Calculated properties

At the PET-OMAD-S (machine-learned potential) level, YAgAl [P-6m2] shows a shear modulus (Hill average) of 39.63 GPa, a Young's modulus (Hill average) of 100.8 GPa, an elastic constant C11 of 146.8 GPa, an elastic constant C12 of 55.90 GPa, an elastic constant C13 of 45.61 GPa and an elastic constant C33 of 94.03 GPa. According to PET-OMAD-S (machine-learned potential), Pt4SO3 [I-42m, tetragonal] has a shear modulus (Hill average) of 33.49 GPa, a Young's modulus (Hill average) of 94.20 GPa, a highest zone-centre vibration of the computed cell of 567.4 cm⁻¹, an energy of mixing from PtS and PtO in the P42/mmc structure of 27.72 meV/atom, a Poisson's ratio (Hill average) of 0.406 and a longitudinal speed of sound in a polycrystal of 4.062 km/s. According to PBEsol, Ra4Sr2Se3S3 [C2] has a shear modulus (Hill average) of 23.58 GPa, a Young's modulus (Hill average) of 59.50 GPa, a highest zone-centre vibration of the computed cell of 205.8 cm⁻¹, an energy of mixing from Ra2SrS3 and Ra2SrSe3 in the Immm structure of 6.158 meV/atom, a Poisson's ratio (Hill average) of 0.262 and a longitudinal speed of sound in a polycrystal of 3.552 km/s. According to PBEsol, Ba3SrHf2SeS7 [P1] has a shear modulus (Hill average) of 11.37 GPa, a Young's modulus (Hill average) of 30.31 GPa, a highest zone-centre vibration of the computed cell of 378.5 cm⁻¹, an energy of mixing from Ba3SrHf2S8 and Ba3SrHf2Se8 in the C2 structure of 8.508 meV/atom, a Poisson's ratio (Hill average) of 0.332 and a longitudinal speed of sound in a polycrystal of 3.119 km/s. At the PBEsol level, pyrite-type SiN2 shows a shear modulus (Hill average) of 349.9 GPa, a Young's modulus (Hill average) of 781.1 GPa, an elastic constant C11 of 752.2 GPa, an elastic constant C12 of 132.9 GPa and an elastic constant C44 of 379.6 GPa. According to SevenNet-0 (machine-learned potential), CaMgAl [Imma, orthorhombic] has a shear modulus (Hill average) of 18.07 GPa, a Young's modulus (Hill average) of 47.46 GPa, a Poisson's ratio (Hill average) of 0.313, a longitudinal speed of sound in a polycrystal of 5.658 km/s, a transverse speed of sound in a polycrystal of 2.950 km/s and an elastic Debye temperature of 339.0 K. At the Stillinger-Weber (force field) level, Cd4SSe2Te [I-4] shows a shear modulus (Hill average) of 29.54 GPa, a Young's modulus (Hill average) of 74.58 GPa, an elastic constant C11 of 84.32 GPa, an elastic constant C12 of 36.03 GPa, an elastic constant C13 of 36.40 GPa and an elastic constant C33 of 83.88 GPa. At the PET-MAD-S 1.6+D3(BJ) (machine-learned potential) level, K2ThSnSe3S [Pm, monoclinic] shows a shear modulus (Hill average) of 24.34 GPa, a Young's modulus (Hill average) of 59.71 GPa, a highest zone-centre vibration of the computed cell of 246.9 cm⁻¹, an energy of mixing from K2ThSnSe4 and K2ThSnS4 in the P2/m structure of -2.680 meV/atom, a Poisson's ratio (Hill average) of 0.226 and a longitudinal speed of sound in a polycrystal of 3.760 km/s. According to MACE-MPA-0 (machine-learned potential), Mg6S5Se [P-3m1, trigonal] has a shear modulus (Hill average) of 47.12 GPa, a Young's modulus (Hill average) of 116.2 GPa, an elastic constant C11 of 136.8 GPa, an elastic constant C12 of 41.67 GPa, an elastic constant C13 of 38.29 GPa and an elastic constant C33 of 142.0 GPa. According to PBEsol, Cu2NiSiO4 [P2/m, monoclinic] has a shear modulus (Hill average) of 74.27 GPa, a Young's modulus (Hill average) of 196.8 GPa, a largest spin moment on one atom of 1.511 μB, a Poisson's ratio (Hill average) of 0.325, a longitudinal speed of sound in a polycrystal of 7.013 km/s and a transverse speed of sound in a polycrystal of 3.571 km/s. At the PET-OMAD-S (machine-learned potential) level, Zn4SSe2Te [Pmm2, orthorhombic] shows a shear modulus (Hill average) of 27.48 GPa, a Young's modulus (Hill average) of 71.63 GPa, a highest zone-centre vibration of the computed cell of 298.8 cm⁻¹, a Poisson's ratio (Hill average) of 0.303, a longitudinal speed of sound in a polycrystal of 4.296 km/s and a transverse speed of sound in a polycrystal of 2.284 km/s. According to SevenNet-l3i5 (machine-learned potential), TiTaNb2 [Pmmm, orthorhombic] has a shear modulus (Hill average) of 9.41 GPa, a Young's modulus (Hill average) of 27.68 GPa, a Poisson's ratio (Hill average) of 0.471, a longitudinal speed of sound in a polycrystal of 4.240 km/s, a transverse speed of sound in a polycrystal of 0.991 km/s and an elastic Debye temperature of 128.7 K.